Formula & Case & Functional & Remark & Result \\
\hline
aqueous [Si(C7H4O3)(OH)3]⁻ & trigonal bipyramidal, singlet, ligand bound by 1 carboxyl O and 1 phenolic O; ligand, in any protonation state: salicylate & B3LYP-D4/C-PCM with no outer waters & - & length of the O–H bond to the most positive H atom 0.968 Å; ZPVE 373.5 kJ/mol; ligancy of Si 5 \\
the aqueous oxidation of the Si-H bond of Si(SiH3)(OH)2-H (a cluster model of silicon) by H2O2 & 3 further explicit waters, etchant at 1 mol/L, multistep oxidation & ωB97M-V/SMD//B3LYP-D4 & this method missed its lab check & maximum Gibbs energy rise from the reactants or any minimum to a later transition state at 25 °C 122.9 kJ/mol; log₁₀(k_TST/s⁻¹) per bond (25 °C, [etchant] = 1 M) -8.7; per-bond log_10(k_TST/L mol⁻¹ s⁻¹) at 25 °C in the dilute limit -8.7 \\